Calculated properties

Calculations on rhombohedral GaSc3N4 (R-3m) (-2.4% equibiaxial strain in (0001)) with PBEsol yield a lattice strain perpendicular to the (0001) planes of 1.146 %.
With PBE, we obtain for La2FeAlO6 (R-3) (+0.75% biaxial strain in the (0001) plane) (remark: not the ground state) a lattice strain perpendicular to the (0001) planes of -0.466 %.
Calculations on trigonal lanthanum yttrium oxide (P-3m1) (+3.6% equibiaxial strain in (0001)) with LDA yield a lattice strain perpendicular to the (0001) planes of -5.268 %.
With PBE, we obtain for Cd4Zn2S3Se3 (P3m1) (+0.75% biaxial strain in the (0001) plane) a lattice strain perpendicular to the (0001) planes of -0.548 %.
With PBE, we obtain for hexagonal cesium titanium trichloride (P63/mmc) (-1.5% equibiaxial strain in (0001)) a lattice strain perpendicular to the (0001) planes of 0.608 %.
Calculations on trigonal ScInAg2O4 (P-3m1) (+2% equibiaxial strain in (0001)) with PBEsol yield a lattice strain perpendicular to the (0001) planes of -1.068 %.
With PBEsol, we obtain for rhombohedral In2CS (R3m) (-1% equibiaxial strain in (0001)) a lattice strain perpendicular to the (0001) planes of 0.533 %.
With PBEsol, we obtain for Fe3Co3Si2 (R3m) (-3% biaxial strain in the (0001) plane) a lattice strain perpendicular to the (0001) planes of 2.168 %.
With PBEsol, we obtain for rhombohedral NbCrCSi (R3m) (-0.8% equibiaxial strain in (0001)) a lattice strain perpendicular to the (0001) planes of 0.700 %.
With PBE, we obtain for rhombohedral Al7As4Sb3 (R3m) (-0.5% equibiaxial strain in (0001)) a lattice strain perpendicular to the (0001) planes of 0.244 %.
Calculations on hexagonal VBiSe4 (P-6m2) (+1% equibiaxial strain in (0001)) with PBE+D3(BJ) yield a lattice strain perpendicular to the (0001) planes of -0.864 %.
With PBEsol, we obtain for Ni2Cu3Al2 (R3m) (-1% biaxial strain in the (0001) plane) (remark: doubtful) a lattice strain perpendicular to the (0001) planes of 0.683 %.
With PBEsol, we obtain for rhombohedral SiSn (R3m) (-1.5% equibiaxial strain in (0001)) a lattice strain perpendicular to the (0001) planes of 0.809 %.
Calculations on trigonal Sc2Ge2Te5 (P-3m1) (+4.5% equibiaxial strain in (0001)) with rev-vdW-DF2 yield a lattice strain perpendicular to the (0001) planes of -3.372 %.
With r²SCAN, we obtain for wurtzite ZnS (P63mc) (+1% biaxial strain in the (0001) plane) a lattice strain perpendicular to the (0001) planes of -0.564 %.
With r²SCAN, we obtain for TaGe2Sb (R3m) (+2% biaxial strain in the (0001) plane) a lattice strain perpendicular to the (0001) planes of -1.095 %.
Calculations on MgZn5O6 (R3) (+1% biaxial strain in the (0001) plane) with PBEsol yield a lattice strain perpendicular to the (0001) planes of -1.060 %.
Calculations on rhombohedral Mg2GeSiO6 (R3) (-1.2% equibiaxial strain in (0001)) with PBEsol yield a lattice strain perpendicular to the (0001) planes of 0.630 %.
With rev-vdW-DF2, we obtain for trigonal MoTaSe2Te2 (P3m1) (+2.4% equibiaxial strain in (0001)) a lattice strain perpendicular to the (0001) planes of -1.086 %.
Calculations on 4H-Ge (P63/mmc) (+2% biaxial strain in the (0001) plane) with PBEsol yield a lattice strain perpendicular to the (0001) planes of -0.764 %.
Calculations on rhombohedral GaInS2 (R3m) (-2% equibiaxial strain in (0001)) with PBE+D3(BJ) yield a lattice strain perpendicular to the (0001) planes of 1.163 %.
Calculations on hexagonal WSi2 (P6222) (+2.4% biaxial strain in the (0001) plane) with PBE yield a lattice strain perpendicular to the (0001) planes of -1.574 %.
With PBEsol, we obtain for rhombohedral InGaN2 (R-3m) (-1.2% equibiaxial strain in (0001)) a lattice strain perpendicular to the (0001) planes of 0.563 %.
Calculations on trigonal Mg2YbSb2 (P-3m1) (-0.75% equibiaxial strain in (0001)) with PBEsol yield a lattice strain perpendicular to the (0001) planes of 0.551 %.